DFT results

At the PBE0@PBE level, Ge₃Si₁₃ (No. 8) (-2% [100] uniaxial strain) shows a calculated minimum direct band gap of 1.690 eV.
At the PBEsol level, MoPt2-type Ni₂V ((010)-plane biaxial strain: -1.5%) shows a maximum first-shell bond length around nickel of 2.507 Å and an out-of-plane strain normal to (010) of 1.986 %.
According to PBE0@PBE, AgAuCl₃Cs (No. 40) ((001)-plane biaxial strain: +3.6%) has a calculated minimum direct band gap of 4.294 eV.
According to PET-OMat-S (machine-learned potential), PSbScTa (No. 187) has a wavenumber of the lowest-lying optical phonon at the Brillouin zone centre (negative if imaginary) of 73.17 cm-1.